Rh2Fe3 (I4/mmm) was studied in DFT (r2SCAN) (remark: without LO-TO splitting), where its maximum zone-center phonon frequency (no LO-TO splitting) equals 280 cm-1.
Na2PH (I4mm) was studied in PET-OMAD-S (machine-learned potential) (remark: without LO-TO splitting), where its maximum zone-center phonon frequency (no LO-TO splitting) equals 2166 cm-1.
Within DFT (r2SCAN), BeHg2Zn2Se5 (I-4m2) (-1.2% uniaxial strain along [100]) (remark: without LO-TO splitting) is found to have a maximum zone-center phonon frequency (no LO-TO splitting) of 477 cm-1.
Within MACE-MPA-0 (machine-learned potential), ScInS2 (P63/mmc) (remark: without LO-TO splitting) is found to have a maximum zone-center phonon frequency (no LO-TO splitting) of 352 cm-1.
Within DFT (r2SCAN), In3GaAs2P2 (Pmm2) (remark: without LO-TO splitting) is found to have a maximum zone-center phonon frequency (no LO-TO splitting) of 334 cm-1.
Within DFT (r2SCAN), cubic CaZrO3 (remark: without LO-TO splitting) is found to have a maximum zone-center phonon frequency (no LO-TO splitting) of 609 cm-1.
Cd3Zn2Se3STe (Cm) (+1% uniaxial strain along [010]) was studied in hybrid DFT (HSE06) (remark: without LO-TO splitting), where its maximum zone-center phonon frequency (no LO-TO splitting) equals 294 cm-1.
Within r²SCAN+D3(BJ), WMo3Se4Te4 (P3m1) (+3.38% shear strain between [1-100] and [11-20]) (remark: without LO-TO splitting) is found to have a maximum zone-center phonon frequency (no LO-TO splitting) of 343 cm-1.
FeCo2Pb (Fm-3m) (on the lattice of FeCo2Ge) was studied in DFT-PBEsol (remark: without LO-TO splitting), where its maximum zone-center phonon frequency (no LO-TO splitting) equals 287 cm-1.
Al4InP3Se3 (Pmm2) (on the lattice of Al4GaP3Se3) was studied in r²SCAN+D3(BJ)-ATM (remark: without LO-TO splitting), where its maximum zone-center phonon frequency (no LO-TO splitting) equals 485 cm-1.
Cu2ZnGeS3Te (Cm) was studied in SevenNet-l3i5+D3(BJ) (machine-learned potential) (remark: without LO-TO splitting), where its maximum zone-center phonon frequency (no LO-TO splitting) equals 338 cm-1.
Ga3AlBAs5 (Imm2) was studied in DFT (r2SCAN) (remark: without LO-TO splitting), where its maximum zone-center phonon frequency (no LO-TO splitting) equals 575 cm-1.
MgSn2 (R-3m) was studied in vdW-DF2 (remark: without LO-TO splitting), where its maximum zone-center phonon frequency (no LO-TO splitting) equals 190 cm-1.
Within DFT (r2SCAN), InAl4Sb3As2 (I-4m2) (remark: without LO-TO splitting) is found to have a maximum zone-center phonon frequency (no LO-TO splitting) of 352 cm-1.
Within DFT-PBEsol, CdBe5S5Se (P3m1) (remark: without LO-TO splitting) is found to have a maximum zone-center phonon frequency (no LO-TO splitting) of 644 cm-1.
Al2B3N5 (Imm2) (-1% biaxial strain in the (001) plane) was studied in DFT (r2SCAN) (remark: without LO-TO splitting), where its maximum zone-center phonon frequency (no LO-TO splitting) equals 1075 cm-1.
Y4In3GaSe2 (Pm) (+2.4% uniaxial strain along [010]) was studied in DFT (r2SCAN) (remark: without LO-TO splitting), where its maximum zone-center phonon frequency (no LO-TO splitting) equals 221 cm-1.
Nb3PtN (Pmmm) was studied in MACE-MPA-0 (machine-learned potential) (remark: without LO-TO splitting), where its maximum zone-center phonon frequency (no LO-TO splitting) equals 471 cm-1.
Mg3NBi (Pm-3m) (at 5 GPa) was studied in DFT (r2SCAN) (remark: without LO-TO splitting), where its maximum zone-center phonon frequency (no LO-TO splitting) equals 479 cm-1.
Al5InAs6 (P-31m) (-1% uniaxial strain along [1-100]) was studied in DFT-PBEsol (remark: without LO-TO splitting), where its maximum zone-center phonon frequency (no LO-TO splitting) equals 335 cm-1.
Within DFT (r2SCAN), W2GaC (P6_3/mmc) (at 1.5 GPa) (remark: without LO-TO splitting) is found to have a maximum zone-center phonon frequency (no LO-TO splitting) of 627 cm-1.
As measured, GaSe (ε, P-6m2) has a highest zone-centre phonon of 308 cm⁻¹ (298 K, A1' mode, Raman). Within DFT (r2SCAN), GaSe (Pnnm) (remark: without LO-TO splitting) is found to have a maximum zone-center phonon frequency (no LO-TO splitting) of 297 cm-1.
Within hybrid DFT (HSE06), CaMn2Bi2 (P-3m1) (remark: not the ground state; without LO-TO splitting) is found to have a maximum zone-center phonon frequency (no LO-TO splitting) of 183 cm-1.
Ni4Ga3Ge (P4/mmm) was studied in SevenNet-l3i5 (machine-learned potential) (remark: doubtful: it relaxed to a cell whose proportions differ from the given one's by over 8%; without LO-TO splitting), where its maximum zone-center phonon frequency (no LO-TO splitting) equals 216 cm-1.